- SrCa2Au in No. 99: vdW-DF3-opt2 (remark: doubtful: it includes the strain energy of another functional's geometry) formation energy -0.41 eV/atom
- SrPdZn in No. 62: r²SCAN formation energy -0.57 eV/atom
- Nb6CN2 in No. 162: rev-vdW-DF2 (remark: doubtful: it includes the strain energy of another functional's geometry) formation energy -0.93 eV/atom
- Sc3AsS2 in P-3m1: optB86b-vdW (remark: doubtful: it includes the strain energy of another functional's geometry) formation energy -1.88 eV/atom
- Zr2NiPt in No. 26: r²SCAN formation energy -0.82 eV/atom
- CaLaSe2 in No. 141: HSE (remark: doubtful: it includes the strain energy of another functional's geometry) formation energy -2.15 eV/atom
- MgAu2Ga in No. 194: HSE (remark: doubtful: it includes the strain energy of another functional's geometry) formation energy -0.45 eV/atom
- ordered AlP0.4As0.2Sb0.4 in No. 44: HSE formation energy -0.49 eV/atom
- MnFe4Ni in Amm2: PET-OMat-S (machine-learned potential) formation energy 0.05 eV/atom
- TaVIrCo2 in No. 65: GGA-PBEsol formation energy -0.30 eV/atom
- Rb2NiS2 in No. 71: HSE (remark: doubtful: it includes the strain energy of another functional's geometry) formation energy -1.00 eV/atom
- AgInP2Se6 in No. 163: DFT-LDA (remark: doubtful: it includes the strain energy of another functional's geometry) formation energy -0.17 eV/atom
- Ti2PdCu2 in No. 129: HSE (remark: doubtful: it includes the strain energy of another functional's geometry) formation energy -0.34 eV/atom
- Fe2IrRh6 in C2/m: DFT-LDA (remark: doubtful: it includes the strain energy of another functional's geometry) formation energy 0.03 eV/atom
- Mg2TaN3 in No. 12: r²SCAN+rVV10 (remark: doubtful: it includes the strain energy of another functional's geometry) formation energy -1.42 eV/atom
- ordered HgSe0.2Te0.8 in No. 82: r²SCAN formation energy -0.21 eV/atom
- ordered MgS0.5Te0.5 in No. 122: SevenNet-0 (machine-learned potential) formation energy -1.14 eV/atom
- Sc6Zn2CS in No. 12: r²SCAN+rVV10 formation energy -0.79 eV/atom
- Ga4SeS3 in Cm: rVV10 formation energy -0.70 eV/atom
- InGeTe in No. 166: optB86b-vdW (remark: doubtful: it includes the strain energy of another functional's geometry) formation energy -0.15 eV/atom
- Ti2Pt3Zn2 in No. 166: DFT-LDA (remark: doubtful: it includes the strain energy of another functional's geometry) formation energy -0.68 eV/atom
- Zn3P2O8 in No. 2: HSE (remark: doubtful: it includes the strain energy of another functional's geometry) formation energy -2.04 eV/atom; vs experimental value: Zn3P2O8 (phase not stated): formation enthalpy -2892 kJ/mol (298 K)
- Ba3Sr2Ca in No. 6: HSE formation energy 0.02 eV/atom
- Y2VAsO8 in No. 119: GGA-PBEsol formation energy -2.80 eV/atom
- GeSiC in No. 109: HSE (remark: doubtful: it includes the strain energy of another functional's geometry) formation energy 0.43 eV/atom
- ZnPSeS2 in C2/m: rVV10 formation energy -0.42 eV/atom
- ordered Al0.125In0.875 in No. 187: PET-MAD-S 1.6 (machine-learned potential) formation energy 0.09 eV/atom
- Al5GaNP3As2 in No. 6: GGA-PBEsol formation energy -0.47 eV/atom
- CsO4Br in No. 141: BLYP (remark: doubtful: it includes the strain energy of another functional's geometry) formation energy -0.31 eV/atom
- Pt12Sn3Pb in No. 229: vdW-DF2 formation energy -0.20 eV/atom
- TaNb3Fe12 in Im-3m: SevenNet-0 (machine-learned potential) formation energy -0.06 eV/atom
- LaNi2BiSb in No. 129: GGA-PBEsol formation energy -0.61 eV/atom